Simulation summary

We ran PBEsol+DMFT on Hf$_{2}$Mn$_{3}$Ga [P6$_{3}$/mmc, hexagonal] and found that its max. long-lived d moment (PM state) is 0.630 μB, its maximum instantaneous local moment of a d shell is 2.120 μB and its quasiparticle mass renormalization is 1.645. When Co replacing Cu (Co$_{\mathrm{Cu}}$) in BaCuSn [P$\bar{6}$m2, hexagonal] (substitution level 1/8) is calculated with PBEsol+DMFT, the max. long-lived d moment (PM state) is 1.227 μB and the maximum instantaneous local moment of a d shell is 1.657 μB. When Ni replacing Co (Ni$_{\mathrm{Co}}$) (11-fold site) in MnCo$_{6}$P$_{4}$ [P$\bar{6}$m2, hexagonal] (dopant: Ni, 8.33%) is calculated with PBEsol+DMFT, the max. long-lived d moment (PM state) is 3.484 μB and the maximum instantaneous local moment of a d shell is 3.644 μB. When the Co$_{8}$Sn (1 0 1) surface [I4/mmm, tetragonal] (thickness t = 9.7 Å) is calculated with PBEsol+DMFT, the max. long-lived d moment (PM state) is 1.418 μB, the maximum instantaneous local moment of a d shell is 1.790 μB and the quasiparticle mass renormalization is 2.928. When Sc$_{3}$Ru$_{2}$In$_{3}$ [P31m, trigonal] is calculated with PBEsol+DMFT, the max. long-lived d moment (PM state) is 0.119 μB and the maximum instantaneous local moment of a d shell is 1.466 μB. When Nb replacing Ta (Nb$_{\mathrm{Ta}}$) in TaWSSe$_{3}$ [P$\bar{6}$m2, hexagonal] (substitution level 1/6) is calculated with PBEsol+DMFT, the max. long-lived d moment (PM state) is 0.295 μB and the maximum instantaneous local moment of a d shell is 1.709 μB. When Pt replacing Fe (Pt$_{\mathrm{Fe}}$) (next to 8 Fe) in D03 Fe$_{3}$Ge (dopant: Pt, 16.7%) is calculated with PBEsol+DMFT, the max. long-lived d moment (PM state) is 1.543 μB and the maximum instantaneous local moment of a d shell is 2.223 μB. We ran PBEsol+DMFT on a (10$\bar{1}$0) surface slab of ScCoGe (approximately 11 Å thick, indexed in the ordered unit cell, with Y on the outermost Sc sites) and found that its max. long-lived d moment (PM state) is 0.306 μB, its maximum instantaneous local moment of a d shell is 1.470 μB and its quasiparticle mass renormalization is 1.350. We ran PBEsol+DMFT on Hf$_{5}$Ti$_{5}$Ge$_{6}$ [Amm2, orthorhombic] and found that its max. long-lived d moment (PM state) is 0.203 μB and its maximum instantaneous local moment of a d shell is 1.637 μB. We ran PBEsol+DMFT on Ni$_{35}$Si [P$\bar{6}$m2, hexagonal] and found that its max. long-lived d moment (PM state) is 0.334 μB and its maximum instantaneous local moment of a d shell is 1.044 μB. When CoNi$_{2}$Cu$_{4}$ [Immm, orthorhombic] is calculated with PBEsol+DMFT, the max. long-lived d moment (PM state) is 1.244 μB, the maximum instantaneous local moment of a d shell is 1.691 μB and the quasiparticle mass renormalization is 3.220. When LiNbOsSn [F$\bar{4}$3m, cubic] is calculated with PBEsol+DMFT, the max. long-lived d moment (PM state) is 0.000 μB and the maximum instantaneous local moment of a d shell is 1.694 μB. We ran PBEsol+DMFT on Fe$_{5}$Al$_{4}$Si [P4/mmm, tetragonal] and found that its max. long-lived d moment (PM state) is 0.576 μB, its maximum instantaneous local moment of a d shell is 1.718 μB and its quasiparticle mass renormalization is 1.607. We ran PBEsol+DMFT on N substituting for Ga (3-fold site) in FeGa3 [P42/mnm] (1 in 24) and found that its max. long-lived d moment (PM state) is 0.398 μB and its maximum instantaneous local moment of a d shell is 1.748 μB. When Ge replacing Al (Ge$_{\mathrm{Al}}$) in manganese aluminum [Pm$\bar{3}$m, cubic] (substitution level 1/16) is calculated with PBEsol+DMFT, the max. long-lived d moment (PM state) is 2.470 μB and the maximum instantaneous local moment of a d shell is 2.911 μB. When a neutral Li vacancy in LiCu3MnSe4 [P-43m] (36-atom cell) is calculated with PBEsol+DMFT, the max. long-lived d moment (PM state) is 3.539 μB and the maximum instantaneous local moment of a d shell is 3.741 μB. When Ni4Au2Ag3 [C2/m] is calculated with PBEsol+DMFT, the max. long-lived d moment (PM state) is 0.466 μB, the maximum instantaneous local moment of a d shell is 1.010 μB and the quasiparticle mass renormalization is 2.942. We ran PBEsol+DMFT on a neutral O vacancy (2-fold site) in NaFeGe2O6 [C2/c] (40-atom cell) (remark: not the ground state) and found that its max. long-lived d moment (PM state) is 4.732 μB and its maximum instantaneous local moment of a d shell is 4.758 μB. When a neutral V-on-Mn antisite in ZrVMn4 [F-43m] (24-atom cell) is calculated with PBEsol+DMFT, the max. long-lived d moment (PM state) is 0.653 μB and the maximum instantaneous local moment of a d shell is 2.104 μB. We ran PBEsol+DMFT on HfMoPt$_{4}$Si$_{6}$ [Pm, monoclinic] and found that its max. long-lived d moment (PM state) is 0.046 μB and its maximum instantaneous local moment of a d shell is 1.688 μB. When Cu replacing Si (Cu$_{\mathrm{Si}}$) in orthorhombic silicon(IV) selenide (substitution level 1/12) is calculated with PBEsol+DMFT, the max. long-lived d moment (PM state) is 0.018 μB and the maximum instantaneous local moment of a d shell is 0.360 μB. We ran PBEsol+DMFT on a (110) surface slab of TiAu$_{2}$Al (roughly 9 angstroms thick) and found that its max. long-lived d moment (PM state) is 0.942 μB, its maximum instantaneous local moment of a d shell is 1.832 μB and its quasiparticle mass renormalization is 1.732. We ran PBEsol+DMFT on the MnFeAl$_{2}$ (1 1 0) surface [Fm$\bar{3}$m, cubic] (thickness t = 6.1 Å) and found that its max. long-lived d moment (PM state) is 3.006 μB and its maximum instantaneous local moment of a d shell is 3.250 μB. When Ga replacing Pt (Ga$_{\mathrm{Pt}}$) (next to 2 Mo, 6 Ni and 4 Pt) in MoPt$_{6}$Ni$_{5}$ [Cmmm, orthorhombic] (substitution level 1/18) is calculated with PBEsol+DMFT, the max. long-lived d moment (PM state) is 0.343 μB and the maximum instantaneous local moment of a d shell is 1.781 μB. We ran PBEsol+DMFT on CsCo2S2 [I4/mmm] and found that its max. long-lived d moment (PM state) is 1.368 μB, its maximum instantaneous local moment of a d shell is 1.851 μB and its quasiparticle mass renormalization is 3.100. We ran PBEsol+DMFT on N replacing O (N$_{\mathrm{O}}$) (next to 1 Mg and 2 Ni) in Mg$_{2}$Ni$_{3}$O$_{8}$ [C2/m, monoclinic] (substitution level 1/16) and found that its max. long-lived d moment (PM state) is 0.358 μB and its maximum instantaneous local moment of a d shell is 1.226 μB. When MoPd$_{2}$ [I4/mmm, tetragonal] is calculated with PBEsol+DMFT, the max. long-lived d moment (PM state) is 0.144 μB and the maximum instantaneous local moment of a d shell is 1.812 μB. When trichromium dicarbide [Cmcm, orthorhombic] is calculated with PBEsol+DMFT, the max. long-lived d moment (PM state) is 0.225 μB, the maximum instantaneous local moment of a d shell is 1.919 μB and the quasiparticle mass renormalization is 1.258. We ran PBEsol+DMFT on Fe$_{3}$As [Pm$\bar{3}$n, cubic] and found that its max. long-lived d moment (PM state) is 1.843 μB and its maximum instantaneous local moment of a d shell is 2.365 μB. When YPt2Ni3 [P6/mmm] is calculated with PBEsol+DMFT, the max. long-lived d moment (PM state) is 0.250 μB, the maximum instantaneous local moment of a d shell is 1.048 μB and the quasiparticle mass renormalization is 1.867. We ran PBEsol+DMFT on Ni$_{2}$CuIn [I4/mmm, tetragonal] and found that its max. long-lived d moment (PM state) is 0.052 μB, its maximum instantaneous local moment of a d shell is 0.962 μB and its quasiparticle mass renormalization is 1.348. When V$_{2}$Mo$_{2}$S$_{4}$TeSe$_{3}$ [Pm, monoclinic] is calculated with PBEsol+DMFT, the max. long-lived d moment (PM state) is 0.574 μB, the maximum instantaneous local moment of a d shell is 1.862 μB and the quasiparticle mass renormalization is 1.539.